First-principles data

formula; symmetry; system; functional; remark; defect formation energy at mid-gap [eV]
AgZnGaS3; No. 8; Ag vacancy defect, at the chemical potential limit most favorable to the defect; r2SCAN with HSE06 band edges; further charges may be stable; 0.09
Cd4TeSe3; Pmm2; Tb on Cd's site, site 1b at 0 0.5 0.04, in the growth that favours it most; r2SCAN+rVV10 with HSE06 band edges; -; 0.58
TiGeTe6; No. 12; O incorporated on the Te sublattice, 4i, frac. coords. 0.37 0 0.54, growth conditions minimizing the defect's E_form; r2SCAN+rVV10 with HSE06 band edges; -; 2.29
GaN; -; Y incorporated on the Ga sublattice, at the chemical potential limit most favorable to the defect; r2SCAN with HSE06 band edges; -; 1.69